| formula | system | method | remark | result |
|---|---|---|---|---|
| a-HfO2 with an OH site density of 6.7 sites/nm² | reaction Ru(tmm)(CO)3 → Ru(tmm)(CO)2* + CO (Ru(tmm)(CO)3 = tricarbonyl(trimethylenemethane)ruthenium) at a full inhibitor layer of 3-hexyne (bound by hexyne + H* → C6H11*; 2.5 per nm²), 1.19 nm² cell | ωB97M-V//r2SCAN+rVV10 | not checked against measurements; a higher saddle may lie on the way; from a constrained structure, not a true saddle; one patch of a glass that a learned potential made | transition-state energy (relative to the separated reactants) 2.91 eV; activation barrier (from the adsorbed state) 3.54 eV; shift of the transition-state energy by the inhibitor (inhibited less uninhibited surface, each at its best site) 2.20 eV |
| Ru (0001), bare | reaction Ru(dmbd)(CO)3 → Ru(dmbd)(CO)2* + CO* (Ru(dmbd)(CO)3 = tricarbonyl(2,3-dimethylbutadiene)ruthenium) at a full inhibitor layer of (dimethylamino)trimethylsilane (bound by SiMe3(NMe2) → SiC5H14N* + ½ H2; 1.9 per nm²), 1.57 nm² cell | optB88-vdW//r2SCAN+rVV10 | not checked against measurements; from a constrained structure, not a true saddle; the inhibitors move aside, over an unknown barrier; the top may be a constrained point on the way into the layer | transition-state energy (relative to the separated reactants) 0.41 eV |